Calculated properties

HSE06 on r2SCAN geometries run on Ga-Zn-O in the amorphous phase (Ga:Zn at. ratio 1:1), Ga atom (bonded to 5 O; 3.54 Å from the defect) at interstitial H (charge +1; as a hydroxyl; nearest metals Ga at 2.4 Å, Zn at 2.4 Å, Ga at 2.7 Å, Ga at 2.7 Å and Zn at 2.9 Å) (remark: such values missed their lab check; a learned potential made the glass; includes a lasting rearrangement of the glass) finished: quadrupole coupling C_Q of ⁷¹Ga = 25.2 MHz
HSE06 on r2SCAN geometries run on Ga-Zn-O in the amorphous phase (Ga:Zn at. ratio 5:1), Ga atom (bonded to 4 O; 3.90 Å from the defect) at interstitial H (charge +1; as a hydroxyl; nearest metals Ga at 2.3 Å, Ga at 2.8 Å, Ga at 2.9 Å, Zn at 2.9 Å and Ga at 3.1 Å) (remark: such values missed their lab check; a learned potential made the glass) finished: quadrupole coupling C_Q of ⁷¹Ga = -20.3 MHz
HSE06 on r2SCAN geometries run on amorphous Ga2O3 (a-Ga2O3), Ga atom (bonded to 4 O; 2.99 Å from the defect) at interstitial H (charge -1; as H on metal; nearest metals Ga at 1.6 Å, Ga at 1.8 Å, Ga at 2.8 Å, Ga at 2.9 Å and Ga at 3.0 Å) (remark: such values missed their lab check; a learned potential made the glass; usually not the lowest form at this charge) finished: quadrupole coupling C_Q of ⁷¹Ga = 22.4 MHz
HSE06 on r2SCAN geometries run on Ga-Zn-O in the amorphous phase (Ga:Zn at. ratio 2:1), Ga atom (bonded to 4 O; 3.28 Å from the defect) at an O vacancy holding two H (charge 0; as two H on metals; the missing O was bonded to 2 Ga and 1 Zn; nearest metals Ga at 1.7 Å, Ga at 1.9 Å, Zn at 2.0 Å, Zn at 3.0 Å and Ga at 3.1 Å) (remark: such values missed their lab check; a learned potential made the glass) finished: quadrupole coupling C_Q of ⁷¹Ga = -17.1 MHz
DFT (r2SCAN) run on In-Ga-O in the amorphous phase (In:Ga at. ratio 1:2), Ga atom (bonded to 5 O; 3.37 Å from the defect) at interstitial H (charge +1; as a hydroxyl; nearest metals Ga at 2.3 Å, In at 2.7 Å, Ga at 3.1 Å, In at 3.3 Å and Ga at 3.3 Å) (remark: such values missed their lab check; a learned potential made the glass) finished: quadrupole coupling C_Q of ⁷¹Ga = 14.7 MHz, field-gradient asymmetry η = 0.88
DFT (r2SCAN) run on In-Ga-Zn oxide (amorphous, 1:4:1 metal atomic ratio), Ga atom (bonded to 6 O; 3.34 Å from the defect) at interstitial H (charge -1; as H on metal; nearest metals Ga at 1.6 Å, Ga at 2.1 Å, In at 3.1 Å, Ga at 3.3 Å and Ga at 3.4 Å) (remark: such values missed their lab check; a learned potential made the glass; usually not the lowest form at this charge; includes a lasting rearrangement of the glass) finished: quadrupole coupling C_Q of ⁷¹Ga = 12.1 MHz, field-gradient asymmetry η = 0.81
LAK on r2SCAN geometries run on amorphous In-Ga oxide (In:Ga = 1:5), Ga atom (bonded to 5 O; 3.90 Å from the defect) at an O vacancy holding two H (charge 0; as two H on metals; the missing O was bonded to 3 Ga; nearest metals Ga at 1.9 Å, Ga at 2.0 Å, Ga at 2.1 Å, Ga at 3.7 Å and Ga at 3.9 Å) (remark: such values missed their lab check; a learned potential made the glass) finished: quadrupole coupling C_Q of ⁷¹Ga = -25.6 MHz
HSE06 on r2SCAN geometries run on In-Ga-Zn oxide (amorphous, 1:2:1 metal atomic ratio), Ga atom (bonded to 4 O at 1.81 to 1.95 Å), defect-free quenched configuration #5 (remark: such values missed their lab check; a learned potential made the glass) finished: quadrupole coupling C_Q of ⁷¹Ga = 24.0 MHz